Zr3NbGa2C2 (P3m1), (11-20) surface, 8.1 Å film by HSE (remark: doubtful: it includes the strain energy of another functional's geometry) => specific surface energy 2.2 J/m²